Calculated properties

* GdBiTe3 (R3m): r2SCAN meta-GGA bulk elastic modulus 22 GPa
* Li4Ni3Sn3Sb2O16 (Cm): HSE06, on the structure from r²SCAN+U HSE06 electronic dielectric constant 3.71
* Zn8Te7S (F-43m): HSE06 hybrid DFT mass per unit volume 5.41 g/cc, energy above the convex hull of competing phases 30 meV per atom
* InGeTe (R-3m): HSEsol (remark: without spin-orbit coupling) calculated bandgap energy 0.06 eV
* TaW (Cmmm): Eliashberg theory (on r²SCAN's linear response, with PBEsol's spin-orbit correction) electronic heat capacity coefficient calculated with r2SCAN, after any correction for spin-orbit interaction 5.39 mJ/(mol K²), superconducting transition temperature from anisotropic Eliashberg theory in r2SCAN, including any correction for spin-orbit coupling 0.7 K, r2SCAN electron-phonon coupling constant λ including any spin-orbit correction 0.44, r2SCAN superconducting transition temperature from isotropic Eliashberg theory including any spin-orbit correction 0.5 K, r2SCAN London penetration depth λL in the clean limit, including any SOC correction 32 nm, ξ0 (clean limit, r2SCAN + any SOC correction) 1198 nm
* Ba3Mn2O8 (R-3m): r2SCAN meta-GGA heat of formation -2.56 eV atom⁻¹
* Li6TeO6 (R-3): Boltzmann equation in r²SCAN relative coherence contribution to the lattice thermal conductivity at 300 K (BTE, r2SCAN) 17.42 %, ratio of κL in the most conductive direction to that in the least conductive at 300 K (Boltzmann transport, r²SCAN) 1.20, lowest principal lattice thermal conductivity at 300 K from the phonon Boltzmann equation with r2SCAN force constants 3.54 W/(m·K), mean relative spectral width of the phonon modes at 300 K from Boltzmann transport theory at the r²SCAN level 6.20 %, average lattice thermal conductivity at 300 K (r2SCAN) 4.01 W/(m·K)
* CrPd4 (I4/m): r2SCAN meta-GGA majority-minus-minority spin polarisation of the current 0.00 %, smallest principal value of the plasma frequency tensor 3.93 eV, maximum directional plasma frequency ωp,max 4.18 eV, resistivity × mean free path (ρλ) 10.9 10⁻¹⁶ Ω m², product of bulk resistivity and mean free path along the most favourable axis 9.3 10⁻¹⁶ Ω m², product of bulk resistivity and mean free path along the least favourable axis 11.9 10⁻¹⁶ Ω m²
* Mn3WO6 (R-3): r²SCAN with the gap of HSE06, with independent particles extinction coefficient κ of the film at a wavelength of 248 nm 0.66, n_film(248 nm) 2.04
* monoclinic CuMnO2, gap: HSE06, wavelength: 589, thickness: 50: r²SCAN+U with independent particles and HSE06's gap, at long wavelengths independent-particle refractive index in the long-wavelength limit 2.40, zero-frequency birefringence at the independent-particle level 0.419
* rock-salt BaO (Fm-3m): a photodiode's simulation (drift-diffusion, with HSE06's gap and AMSET on r²SCAN's bands) photodiode 3 dB bandwidth 1.61 GHz, product of 3 dB bandwidth and QE 1.61 GHz, saturation photocurrent per unit area 584.8 A/cm², quantum efficiency η at λ = 193 nm 100 %
* Cu6Sn5(3 1 -4) slab (C2/c): r2SCAN meta-GGA work function φ 4.51 eV